Computed values

Crystal  Symmetry  Case  expt.  Theory  Remark  Result
CaIr2In7  I4/mmm  -  -  r2SCAN  -  computed energy band gap 0.0 eV
ordered HfS1.5Se0.5  Fmm2  pressure: 12 GPa  -  rVV10  -  mean density of states in a window of roughly ±0.2 eV centred on EF 0.474 states/eV per atom
CdNa2S4Si  I-42m  -  -  HSE06  -  computed min. direct gap 3.519 eV
elpasolite Cs2F6GaK  -  -  -  HSE06+BSE  -  binding energy of the first direct exciton 1.824 eV; EX (lowest bright state) 7.321 eV; n at 589 nm including e–h interaction 1.563
CeNi  R-3m  -  -  PBEsol  -  lowest optical phonon frequency at Γ (imaginary shown as negative) 47.62 cm⁻¹
IrRu2Ti3  I4/mmm  ε_biax = +1.2% in the (001) plane  -  optPBE-vdW  -  mean density of states in a window of roughly ±0.4 eV centred on EF 0.976 states/eV per atom
GePb4STe4  I4mm  -  -  PET-OMat-S (machine-learned potential)  -  cell volume per atom 34 A^3/atom
Mn6CN2  P-31m  at 15 GPa  -  PBEsol  -  cell length a 4.634 angstrom; lattice parameter c 4.280 angstrom; ρ_calc 7.714 g/cm3; ⟨dNN⟩ 1.882 angstrom; shortest Mn nearest-neighbour distance 1.880 angstrom; distance from Mn to its farthest first-shell neighbor 1.893 angstrom
MoPtRh2  Pmm2  -  -  PBEsol  -  mean density of states in a window of roughly ±0.2 eV centred on EF 1.039 states/eV per atom; Fermi velocity averaged over the Fermi surface 3.528 10⁵ m/s
Ga2Hf3  P4/mbm  -  -  vdW-DF3-opt2  -  mean density of states in a window of roughly ±0.2 eV centred on EF 1.055 states/eV per atom
RhPt2Cu4Ni  I4/mmm  -0.5% biaxial strain in the (001) plane  -  HSE06  -  computed energy band gap 0.0 eV
magnesium tantalate  Cmmm  -  -  PBEsol  doubtful  harmonic mean of the directional hole effective masses 0.895 m₀
As2Cu6Sr  P4/mmm  -  -  PET-OMAD-S (machine-learned potential)  -  cell volume per atom 16 A^3/atom
CoNi4Pt5  P4/mmm  -  -  MGGAC  -  mean density of states in a window of roughly ±0.2 eV centred on EF 0.812 states/eV per atom; spin polarization ratio near the Fermi energy -58.74 %; maximum local spin moment 2.191 Bohr magnetons
AlGaIn3N5  R3m  under uniaxial strain of -2.25% in the [11-20] direction, other dimensions fixed  -  HISS  -  computed energy band gap 1.8 eV
BaHfSe3  I4/mcm  -  -  HSE06  -  computed min. direct gap 1.682 eV
BaLa2Nb2O9  I4/mmm  uniaxial strain ε = +1% along [100]  -  PBEsol  -  cell volume per atom 14 A^3/atom
B2CaO6Y  R-3  -  -  PBEsol  doubtful: the average over energy may be far from the value at the Fermi level itself, and can even change the other way  mean density of states in a window of roughly ±0.2 eV centred on EF 0.706 states/eV per atom
HfWN2  P-6  -1.6% biaxial strain in the (10-10) plane  -  MACE-MPA-0 (machine-learned potential)  -  cell volume per atom 12 A^3/atom
MoS2Se2Sn  Pm  pressure: 4 GPa  -  LDA  doubtful: the average over energy may be far from the value at the Fermi level itself, and can even change the other way  mean density of states in a window of roughly ±0.2 eV centred on EF 0.403 states/eV per atom
zincblende zinc sulphide  F-43m  -  band gap = 3.68 eV (zincblende, 300 K)  CAM-B3LYP  -  computed energy band gap 6.1 eV
Zn3TlInSe6  R3  -  -  HSE06  -  computed min. direct gap 1.415 eV; harmonic mean of the directional hole effective masses 0.477 m₀
AlNbW2  P4/mmm  P4/mmm site ordering, fraction of unlike pairs = 67%  -  r2SCAN  -  cell volume per atom 16 A^3/atom
Cu2O3S  P21/c  ε_biax = -1.6% in the (010) plane  -  r2SCAN  -  distance from S to its farthest first-shell neighbor 1.540 angstrom; strain perpendicular to the (010) plane 1.489 %